{"formula": "amorphous SiO2 with 4.1 OH per nm²", "case": "reaction [C2H3O2]* + HfCp(OMe)3 → OMe* + [C2H3O2]Hf(C5H5)(OMe)2 (HfCp(OMe)3 = (cyclopentadienyl)trimethoxohafnium) at a full inhibitor layer of acetic acid (bound by AcOH + OH* → C2H3O2* + H2O; 3.4 per nm²), 1.45 nm² cell, gas at 10 Pa", "xc": "transition-state theory on rev-vdW-DF2//r2SCAN+rVV10", "remark": "not checked against measurements; one patch of a glass that a learned potential made; the slab has a lower form; with estimated vibrations", "log10 of the net rate per site in s⁻¹, ignoring competing reactions (150 °C)": -8.2, "log10 of the net rate per site in s⁻¹, ignoring competing reactions (250 °C)": -7.7, "log10 of the net rate per site in s⁻¹, ignoring competing reactions (350 °C)": -7.3}
{"formula": "amorphous Si₃N₄ surface with 4.3 NH₂ nm⁻² and 4.3 NH nm⁻²", "case": "reaction WCl5 → WCl5* (in which the surface's Si-N bond parts), surface cell area 1.16 nm², p = 10 Pa", "xc": "transition-state theory on HSE06-D3(BJ)//r2SCAN+rVV10", "remark": "r2SCAN+rVV10 missed its lab check on sticking probabilities; includes a surface proton's move; its edge-sharing tetrahedra may be unusually reactive; one patch of a glass that a learned potential made; the product can fall back, so it assumes a further step that takes 1 s; the slab has a lower form; with estimated vibrations", "log10 of the net rate per site in s⁻¹, ignoring competing reactions (150 °C)": -7.7, "log10 of the net rate per site in s⁻¹, ignoring competing reactions (250 °C)": -6.2, "log10 of the net rate per site in s⁻¹, ignoring competing reactions (350 °C)": -5.3, "log10 of the net rate per site in s⁻¹, ignoring competing reactions (450 °C)": -4.6}
{"formula": "clean TiN(100)", "case": "reaction [C4H9S]* + MoCp2H2 → H* + [C4H9S]MoH(C5H5)2 (MoCp2H2 = bis(cyclopentadienyl)dihydridomolybdenum) at a full inhibitor layer of butanethiol (bound by BuSH → C4H9S* + ½ H2; 5.6 per nm²), surface cell area 1.78 nm², p = 10 Pa", "xc": "transition-state theory on rev-vdW-DF2//r2SCAN+rVV10", "remark": "not checked against measurements; from a constrained structure, not a true saddle; the final products' energy is unknown; the reference layer relaxed to a lower form; with estimated vibrations", "log10 of the net rate per site in s⁻¹, ignoring competing reactions (150 °C)": -52.6, "log10 of the net rate per site in s⁻¹, ignoring competing reactions (250 °C)": -42.7, "log10 of the net rate per site in s⁻¹, ignoring competing reactions (350 °C)": -36.0}
{"formula": "clean Ru(0001) surface", "case": "reaction HfCl4 → HfCl3* + Cl* at a full inhibitor layer of benzaldehyde (bound by benzaldehyde → C7H5O* + ½ H2; 2.5 per nm²), less one molecule per cell,, surface cell area 1.57 nm², p = 10 Pa", "xc": "transition-state theory on optB88-vdW//r2SCAN+rVV10", "remark": "not checked against measurements; an unconfirmed saddle; other bonds change too; the inhibitors move aside, over an unknown barrier; the product can fall back, so it assumes a further step that takes 1 s; with estimated vibrations", "log10 of the net rate per site in s⁻¹, ignoring competing reactions (150 °C)": 3.6, "log10 of the net rate per site in s⁻¹, ignoring competing reactions (250 °C)": 3.0, "log10 of the net rate per site in s⁻¹, ignoring competing reactions (350 °C)": 0.7}
{"formula": "amorphous Al₂O₃ with 7.2 OH/nm²", "case": "reaction O-H* + WOCl4 → O-WOCl3* + HCl, surface cell area 1.11 nm², p = 10 Pa", "xc": "transition-state theory on rev-vdW-DF2//r2SCAN+rVV10", "remark": "this method missed its lab check on sticking probabilities; a higher saddle may lie on the way; includes a surface proton's move; one patch of a glass that a learned potential made; other bonds change too; the slab has a lower form", "log10 of the net rate per site in s⁻¹, ignoring competing reactions (150 °C)": 4.1, "log10 of the net rate per site in s⁻¹, ignoring competing reactions (250 °C)": 4.1, "log10 of the net rate per site in s⁻¹, ignoring competing reactions (350 °C)": 4.1, "log10 of the net rate per site in s⁻¹, ignoring competing reactions (450 °C)": 4.0}
{"formula": "clean W(110) surface", "case": "reaction Ru(EtCp)2 → C14H17Ru* + H* (by C-H scission; Ru(EtCp)2 = bis(ethylcyclopentadienyl)ruthenium) at a full inhibitor layer of aniline (bound by aniline → C6H6N* + ½ H2; 2.0 per nm²), less one molecule per cell,, surface cell area 1.48 nm², p = 10 Pa", "xc": "transition-state theory on r2SCAN+rVV10", "remark": "not checked against measurements; with estimated vibrations", "log10 of the net rate per site in s⁻¹, ignoring competing reactions (150 °C)": 4.2, "log10 of the net rate per site in s⁻¹, ignoring competing reactions (250 °C)": 4.1, "log10 of the net rate per site in s⁻¹, ignoring competing reactions (350 °C)": 4.1}
{"formula": "amorphous HfO₂ with 6.7 OH/nm²", "case": "reaction SnCl4 → SnCl3* + Cl*, surface cell area 1.19 nm², p = 10 Pa", "xc": "transition-state theory on optB88-vdW//r2SCAN+rVV10", "remark": "r2SCAN+rVV10 missed its lab check on sticking probabilities; one patch of a glass that a learned potential made; the product can fall back, so it assumes a further step that takes 1 s", "log10 of the net rate per site in s⁻¹, ignoring competing reactions (150 °C)": -4.8, "log10 of the net rate per site in s⁻¹, ignoring competing reactions (250 °C)": -4.0, "log10 of the net rate per site in s⁻¹, ignoring competing reactions (350 °C)": -3.4, "log10 of the net rate per site in s⁻¹, ignoring competing reactions (450 °C)": -3.9}
{"formula": "amorphous TiO2 with 4.1 OH per nm²", "case": "reaction O-H* + MoCl5 → O-MoCl4* + HCl at a full inhibitor layer of ethanol (bound by EtOH + OH* → C2H5O* + H2O; 4.1 per nm²), less one molecule per cell,, 1.46 nm² cell, gas at 10 Pa", "xc": "transition-state theory on r2SCAN+rVV10", "remark": "not checked against measurements; from a constrained structure, not a true saddle; one patch of a glass that a learned potential made; other bonds change too; the products lie above the transition state; with estimated vibrations", "log10 of the net rate per site in s⁻¹, ignoring competing reactions (250 °C)": 1.7, "log10 of the net rate per site in s⁻¹, ignoring competing reactions (400 °C)": 1.1, "log10 of the net rate per site in s⁻¹, ignoring competing reactions (550 °C)": 0.6}
{"formula": "clean Mo(110) surface", "case": "reaction [C4H7O]* + Mo(CO)6 → [C4H7O]Mo(CO)5* + CO at a full inhibitor layer of butanal (bound by butanal → C4H7O* + ½ H2; 5.9 per nm²), surface cell area 1.54 nm², p = 10 Pa", "xc": "transition-state theory on rev-vdW-DF2//r2SCAN+rVV10", "remark": "not checked against measurements; from a constrained structure, not a true saddle; the final products' energy is unknown; with estimated vibrations", "log10 of the net rate per site in s⁻¹, ignoring competing reactions (150 °C)": -47.5, "log10 of the net rate per site in s⁻¹, ignoring competing reactions (250 °C)": -39.1, "log10 of the net rate per site in s⁻¹, ignoring competing reactions (350 °C)": -33.4}